DFT results

Compound & Case & Functional & Remark & Result \\
\hline
the reaction H2O2* → OOH* + H* on Rh(111) precovered with 1.9 acac per nm² & 1.57 nm² cell, acac: acetylacetonate & harmonic transition-state theory on RPBE//rev-vdW-DF2 & an adsorbed state may be short-lived; only an estimate, as no saddle converged; may be too fast, as any rise to the separated fragments isn't counted; a reactant or product has no intact minimum; further bonds break past the saddle & base-10 logarithm of the forward reaction rate constant in s⁻¹ at 200 °C 6.3; base-10 logarithm of the forward reaction rate constant in s⁻¹ at 300 °C 7.5; base-10 logarithm of the forward reaction rate constant in s⁻¹ at 400 °C 8.3 \\
the reaction H2* → 2 H* on Ir(111) precovered with 7.8 CO per nm² & 1.03 nm² cell & harmonic transition-state theory on RPBE//rev-vdW-DF2 & DFT didn't follow the whole path & base-10 logarithm of the forward reaction rate constant in s⁻¹ at 200 °C 6.3; base-10 logarithm of the forward reaction rate constant in s⁻¹ at 300 °C 7.2; base-10 logarithm of the forward reaction rate constant in s⁻¹ at 400 °C 7.7; log10 of the reverse rate constant in s⁻¹ at 300 °C, per site at unit coverages 7.2; common logarithm of the reaction probability per surface collision from the gas phase at 300 °C, layer blocking not included -5.4 \\
reaction Mo((CH3)3CN)2Cl2* → Mo((CH3)3CN)Cl2* + (CH3)3CN* on Mo(110) precovered with 3.4 C2H5 per nm² & surface cell area 1.75 nm² & harmonic transition-state theory on rev-vdW-DF2 & this method missed its lab check on clean surfaces' barriers; it may split as it lands; may be too fast, as any rise to the separated fragments isn't counted & base-10 logarithm of the forward reaction rate constant in s⁻¹ at 200 °C 4.3; base-10 logarithm of the forward reaction rate constant in s⁻¹ at 300 °C 5.7; base-10 logarithm of the forward reaction rate constant in s⁻¹ at 400 °C 6.6 \\